crystal & space group & method & calculated band-gap energy [eV] \\
\hline
Sr3Sc2O5I2 & I4/mmm & DD-r²SCANH with spin-orbit coupling & 6.07 \\